Computed values

- Ta6MoPt (I4/mmm): DFT-r2SCAN interband contribution to ε_2 at 0.5 eV 83, interband contribution to ε_2 at 0.75 eV 57, interband contribution to ε_2 at 1 eV 47, interband contribution to ε_2 at 1.25 eV 40, interband contribution to ε_2 at 1.5 eV 35, interband contribution to ε_2 at 2 eV 27
- SnZnAuZr (Pmmm, #47): DFT-r2SCAN interband contribution to ε_2 at 3 eV 17, interband contribution to ε_2 at 5 eV 12
- Pt6Ba2GeSi (C2/m, #12): DFT-r2SCAN interband contribution to ε_2 at 0.5 eV 45, interband contribution to ε_2 at 0.75 eV 39, interband contribution to ε_2 at 1 eV 23, interband contribution to ε_2 at 1.25 eV 19, interband contribution to ε_2 at 1.5 eV 21, interband contribution to ε_2 at 2 eV 21
- ScTiPd2 (Fm-3m): DFT-r2SCAN interband contribution to ε_2 at 0.5 eV 108, interband contribution to ε_2 at 0.75 eV 38, interband contribution to ε_2 at 1 eV 28, interband contribution to ε_2 at 1.25 eV 22, interband contribution to ε_2 at 1.5 eV 14, interband contribution to ε_2 at 2 eV 4.9
- ScLa3Si2 (Immm, #71): DFT-r2SCAN interband contribution to ε_2 at 0.5 eV 42, interband contribution to ε_2 at 0.75 eV 32, interband contribution to ε_2 at 1 eV 25, interband contribution to ε_2 at 1.25 eV 22, interband contribution to ε_2 at 1.5 eV 21, interband contribution to ε_2 at 2 eV 18
- RuMnLa (Imma, #74): DFT-r2SCAN interband contribution to ε_2 at 0.5 eV 75, interband contribution to ε_2 at 0.75 eV 51, interband contribution to ε_2 at 1 eV 41, interband contribution to ε_2 at 1.25 eV 33, interband contribution to ε_2 at 1.5 eV 32, interband contribution to ε_2 at 2 eV 24
- In4AgPt3Ba2 (P-4m2, #115): DFT-r2SCAN interband contribution to ε_2 at 3 eV 7.3, interband contribution to ε_2 at 5 eV 5.0
- Al9Pd2Ca (I4_1/amd, #141): DFT-r2SCAN interband contribution to ε_2 at 0.5 eV 129, interband contribution to ε_2 at 0.75 eV 98, interband contribution to ε_2 at 1 eV 65, interband contribution to ε_2 at 1.25 eV 48, interband contribution to ε_2 at 1.5 eV 39, interband contribution to ε_2 at 2 eV 28
- Fe3W (P4/mmm, #123): DFT-r2SCAN interband contribution to ε_2 at 3 eV 20, interband contribution to ε_2 at 5 eV 11
- Ga3Ag5 (P-4m2, #115): DFT-r2SCAN interband contribution to ε_2 at 0.5 eV 100, interband contribution to ε_2 at 0.75 eV 75, interband contribution to ε_2 at 1 eV 70, interband contribution to ε_2 at 1.25 eV 38, interband contribution to ε_2 at 1.5 eV 27, interband contribution to ε_2 at 2 eV 18
- BaAg2Bi2O6 (C2/m): DFT-r2SCAN interband contribution to ε_2 at 0.5 eV 20, interband contribution to ε_2 at 0.75 eV 6.7, interband contribution to ε_2 at 1 eV 2.2, interband contribution to ε_2 at 1.25 eV 0.87, interband contribution to ε_2 at 1.5 eV 1.2, interband contribution to ε_2 at 2 eV 1.6
- Al11Co4 (P-1, #2): DFT-r2SCAN interband contribution to ε_2 at 3 eV 23, interband contribution to ε_2 at 5 eV 11
- La6Ag5Al (Cmmm): DFT-r2SCAN interband contribution to ε_2 at 3 eV 8.1, interband contribution to ε_2 at 5 eV 5.0
- IrY5S4 (I4/mmm, #139): DFT-r2SCAN interband contribution to ε_2 at 0.5 eV 69, interband contribution to ε_2 at 0.75 eV 32, interband contribution to ε_2 at 1 eV 18, interband contribution to ε_2 at 1.25 eV 10, interband contribution to ε_2 at 1.5 eV 5.3, interband contribution to ε_2 at 2 eV 4.7
- In2CuBa (Cmcm, #63): DFT-r2SCAN interband contribution to ε_2 at 0.5 eV 36, interband contribution to ε_2 at 0.75 eV 24, interband contribution to ε_2 at 1 eV 21, interband contribution to ε_2 at 1.25 eV 18, interband contribution to ε_2 at 1.5 eV 20, interband contribution to ε_2 at 2 eV 16
- Hf3CAs (Cmcm, #63): DFT-r2SCAN interband contribution to ε_2 at 0.5 eV 34, interband contribution to ε_2 at 0.75 eV 31, interband contribution to ε_2 at 1 eV 31, interband contribution to ε_2 at 1.25 eV 26, interband contribution to ε_2 at 1.5 eV 25, interband contribution to ε_2 at 2 eV 19